compound; case; method; remark; ¹⁷O QCC (C_Q) [MHz]
non-crystalline In–Ga–Zn oxide with [In]:[Ga]:[Zn] = 2:1:2; "O atom (bonded to 2 In and 1 Zn; 3.37 Å from the defect) at an O vacancy (charge 0; the missing O was bonded to 3 In; nearest metals In at 1.8 Å, In at 1.9 Å, In at 2.5 Å, In at 3.2 Å and Zn at 3.5 Å)"; HSE06 on r2SCAN geometries; "such values missed their lab check; a learned potential made the glass"; -3.39